Computed values

vdW-DF2 run on TiCl₄ on the bare TiN(100) surface, coverage 0.86 per nm², intact finished: length of the shortest adsorbate-to-surface Ti-N bond = 1.98 Å